Calculations on orthorhombic zinc silicon nitride with r²SCAN yield a mean static permittivity of 9.3, a mean polar phonon of 94 meV and a mean phonon of 62 meV. With HSE06 + spin-orbit coupling, we obtain for electrons in In3SiF7 (Cm) a Seebeck coefficient at 900 K (doping 1e+18 per cm³) of -658 μV/K, a Seebeck coefficient at 900 K (doping 1e+19 per cm³) of -460 μV/K, a Seebeck coefficient at 900 K (doping 1e+20 per cm³) of -265 μV/K and a Seebeck coefficient at 900 K (doping 1e+21 per cm³) of -99 μV/K.